Calculated properties

DFT (PBEsol) gives Cr3Te4 in C2/m a ΔH_f of -0.11 eV atom⁻¹. DFT (r2SCAN) predicts that Au₂NiPd₃ in P4/mmm (on the lattice of Pd3NiCu2) has an incompressibility of 354 GPa. SCAN predicts that TiGeO₄ in C2/m (remark: doubtful: it includes the strain energy of another functional's geometry) has a ΔH_f of -2.57 eV atom⁻¹. DFT (r2SCAN) predicts that Ba₃WO₆ (tribarium tungstate) in Fm3̄m (at 15 GPa) has a calculated lowest direct band-gap energy E_dir of 3.034 eV. MS1 predicts that WMoZrO₈ in Cm has a calculated lowest direct band-gap energy E_dir of 3.186 eV. RPA@r2SCAN predicts that WTa₂S₂Se₄ in P3m1 has a ΔH_f of -0.87 eV atom⁻¹. MACE-MPA-0 (machine-learned potential) predicts that SnWCa₄O₈ in P4/mmm has a lowest optical-branch frequency at the BZ center (negative for an imaginary mode) of -87.25 1/cm. DFT (PBEsol) gives Ga₂V₆C in I4/mmm (-1.5% biaxial strain in the (100) plane) a calculated band-gap energy of 0.00 eV.